DFT results

| formula | space group | theory | result |
|---|---|---|---|
| sodium manganese oxide (NaMnO2) | C2/c | r²SCANh | calculated E_gap 2.31 eV |
| copper chloride (CuCl) | P-43m | r²SCAN+rVV10 | magnetic moment per atom 0.00 μ_B/atom |
| sodium uranium fluoride (Na2UF8) | I4/mmm | r²SCAN+rVV10 | calculated smallest direct band-gap energy Eg,dir 3.21 eV |
| F5 Li9 O4 Pd2 | Immm | r²SCAN+rVV10 | magnetic moment per atom 0.00 μ_B/atom |